When Mg4MnCd3S4Te4 in Cm is calculated with HSE06 hybrid DFT, the Cd–neighbour distance averaged over the 4 closest atoms is 2.711 Å and the Mn–neighbour distance averaged over the 4 closest atoms is 2.637 Å.
We ran r2SCAN meta-GGA on Mg2Cd2SeTe3 in Pm and found that its Cd–neighbour distance averaged over the 4 closest atoms is 2.795 Å.
When Mg2CdHgSeTe3 in Pm is calculated with r2SCAN meta-GGA, the Cd–neighbour distance averaged over the 4 closest atoms is 2.801 Å and the Hg–neighbour distance averaged over the 4 closest atoms is 2.803 Å.
We ran GGA-PBEsol on Rb2Li2ZnCdSe4 in C222 and found that its Cd–neighbour distance averaged over the 4 closest atoms is 2.665 Å.
We ran r2SCAN meta-GGA on Cd2Hg3SeTe4 in C2 and found that its Cd–neighbour distance averaged over the 4 closest atoms is 2.798 Å and its Hg–neighbour distance averaged over the 4 closest atoms is 2.819 Å.
When MgCdZn4S2Se4 in P1 is calculated with HSE06 hybrid DFT, the Cd–neighbour distance averaged over the 4 closest atoms is 2.609 Å.
When Zn2CdO3 in Cmc2_1 is calculated with r2SCAN meta-GGA, the Cd–neighbour distance averaged over the 4 closest atoms is 2.208 Å.
We ran HSE06 hybrid DFT on CdHg3Mg4S2Se6 in Cm and found that its Cd–neighbour distance averaged over the 4 closest atoms is 2.599 Å and its Hg–neighbour distance averaged over the 4 closest atoms is 2.639 Å.
When ordered Zn0.625Cd0.375Te in P1 is calculated with GGA-PBEsol, the Cd–neighbour distance averaged over the 4 closest atoms is 2.802 Å.
When Zn5Cd3Hg2Se2Te8 in Pm is calculated with GGA-PBEsol, the Cd–neighbour distance averaged over the 4 closest atoms is 2.743 Å and the Zn–neighbour distance averaged over the 4 closest atoms is 2.615 Å.
We ran HSE06 hybrid DFT on ZnCd2Hg4STe6 in Cm and found that its Cd–neighbour distance averaged over the 4 closest atoms is 2.783 Å and its Zn–neighbour distance averaged over the 4 closest atoms is 2.679 Å.
When CsZnCd3PAs2 in Fmmm is calculated with r2SCAN meta-GGA, the Cd–neighbour distance averaged over the 4 closest atoms is 2.731 Å.
When CdHg3Mg2O6 in P1 is calculated with r2SCAN meta-GGA, the Cd–neighbour distance averaged over the 4 closest atoms is 2.212 Å.
We ran HSE06 hybrid DFT on Zn3CdGe4N8 in P1 and found that its Cd–neighbour distance averaged over the 4 closest atoms is 2.215 Å.
We ran HSE06 hybrid DFT on ZnCdSe2 in Pmn21 and found that its Cd–neighbour distance averaged over the 4 closest atoms is 2.643 Å.
We ran r2SCAN meta-GGA on CdHg5S2Se2Te2 in C2 and found that its Cd–neighbour distance averaged over the 4 closest atoms is 2.622 Å and its Hg–neighbour distance averaged over the 4 closest atoms is 2.715 Å.
When ordered Cd0.5Hg0.5Se in Cm is calculated with GGA-PBEsol, the Cd–neighbour distance averaged over the 4 closest atoms is 2.640 Å.
When Cu4ZnCdAl2Te8 in Amm2 is calculated with r2SCAN meta-GGA, the Cd–neighbour distance averaged over the 4 closest atoms is 2.794 Å.